Calculated properties

Q: What does r²SCAN+U give for Cs3Mo4O4(PO4)3 (space group P1)?
A: The P–O nearest-neighbor distance is 1.53 angstrom, the Mo–O nearest-neighbor distance is 1.97 angstrom and the Cs–O nearest-neighbor distance is 3.24 angstrom.

Q: What does r2SCAN give for Al1 Ga1 La6 (space group I4/mmm)?
A: The La–Al nearest-neighbor distance is 3.27 angstrom, the La–Ga nearest-neighbor distance is 3.27 angstrom and the minimum La–La interatomic distance is 3.49 angstrom.

Task: estimate the r2SCAN result for Ag1 Hf2 Zn1 (space group P4mm).
Answer: Ag–Zn nearest-neighbor distance 2.69 angstrom, Hf–Zn nearest-neighbor distance 2.95 angstrom and Hf–Ag nearest-neighbor distance 3.03 angstrom

Q: What does r²SCAN+U+rVV10 give for Cl6 Fe1 Rb1 Ru1 (space group C2)?
A: The Ru–Cl nearest-neighbor distance is 2.35 angstrom, the Fe–Cl nearest-neighbor distance is 2.46 angstrom and the Rb–Cl nearest-neighbor distance is 3.23 angstrom.

Q: What does r²SCAN+rVV10 give for C11H14N4O5 (space group P-1)?
A: The H–O nearest-neighbor distance is 0.97 angstrom, the H–N nearest-neighbor distance is 1.03 angstrom, the C–H nearest-neighbor distance is 1.08 angstrom, the C–O nearest-neighbor distance is 1.23 angstrom, the minimum C–C interatomic distance is 1.36 angstrom and the C–N nearest-neighbor distance is 1.36 angstrom.

Task: estimate the r2SCAN result for Ca2 N1 Sb1 Sr1 (space group P4/mmm).
Answer: Ca–N nearest-neighbor distance 2.44 angstrom, Sr–N nearest-neighbor distance 2.57 angstrom and Sr–Sb nearest-neighbor distance 3.45 angstrom

Q: What does r2SCAN give for Ca8 Cu1 Rh2 (space group Cm)?
A: The Ca–Rh nearest-neighbor distance is 2.85 angstrom and the Ca–Cu nearest-neighbor distance is 3.07 angstrom.

Q: What does r2SCAN give for As2 Cu1 La2 O2 Pt1 (space group P-4m2)?
A: The La–O nearest-neighbor distance is 2.40 angstrom, the Cu–As nearest-neighbor distance is 2.46 angstrom and the Pt–As nearest-neighbor distance is 2.46 angstrom.

Q: What does r²SCAN+rVV10 give for Ba8IrPt3 (space group R-3m)?
A: The Ba–Ir nearest-neighbor distance is 3.04 angstrom and the Ba–Pt nearest-neighbor distance is 3.09 angstrom.

Task: estimate the r2SCAN result for Ag1 Al2 Ta1 (space group P4/mmm).
Answer: minimum Ag–Ag interatomic distance 2.84 angstrom, minimum Al–Al interatomic distance 2.84 angstrom and minimum Ta–Ta interatomic distance 2.84 angstrom

Q: What does r²SCAN+U+rVV10 give for Cl6 Cr2 Rb1 (space group P-31m)?
A: The Cr–Cl nearest-neighbor distance is 2.42 angstrom and the Rb–Cl nearest-neighbor distance is 3.23 angstrom.

Q: What does r²SCAN+rVV10 give for As1 Ca6 P1 Sb2 (space group P2_1/c)?
A: The Ca–P nearest-neighbor distance is 2.79 angstrom, the Ca–As nearest-neighbor distance is 2.84 angstrom and the Ca–Sb nearest-neighbor distance is 3.14 angstrom.